Computed values

formula  space group  functional  result
Co4GaS8  F-43m  DFT-r2SCAN  formation energy -0.52 eV per atom
F1 O4 V1 Zr1  C2/m  DFT-r2SCAN  splitting of the top two valence bands 0.21 eV
Am1 O3 Zr1  Pnma  DFT-r2SCAN  formation energy relative to the convex hull 0.0 meV atom⁻¹; cohesive energy 6.74 eV per atom; density ρ 9.20 g/cm3; ΔE_f with SOC -3.416 eV per atom
As1 Bi1 Cs4 Rb2  P-6m2  r2SCAN+rVV10  average Bader charge of Cs 0.62 e; average Bader charge of Rb 0.66 e; average Bader charge of Bi -1.87 e; average Bader charge of As -1.92 e
Ce2PuO4Te  P4/mmm  r2SCAN+U  Ce-projected spin moment magnitude from a calculation with spin-orbit coupling 0.79 μ_B; Pu-projected spin moment magnitude from a calculation with spin-orbit coupling 3.75 μ_B; net spin moment with SOC 5.82 μB per formula unit
As2 Gd1 K3 S8  C2/c  r2SCAN+rVV10  m* of holes at 9° from the normal to (100) 0.96 m₀; b-axis hole effective mass 1.0 m₀; m_h* (9° from c) 4.9 m₀
Rb2Sn2BiSb  P3m1  r2SCAN+rVV10 shifted to the HSE06 gap  long-wavelength refractive index 3.48; optical dielectric constant 12.1; refractive index n (λ = 589 nm) 3.91; long-wavelength birefringence 0.455; 589 nm birefringence 1.416; optical absorption edge at 1 μm⁻¹ (direct transitions only) 0.44 eV
Nd1 Zn1  Pm-3m  DFT-r2SCAN  ε_2^inter(0.5 eV) 28; ε_2^inter(0.75 eV) 23; ε_2^inter(1 eV) 22; ε_2^inter(1.25 eV) 29; ε_2^inter(1.5 eV) 29; ε_2^inter(2 eV) 19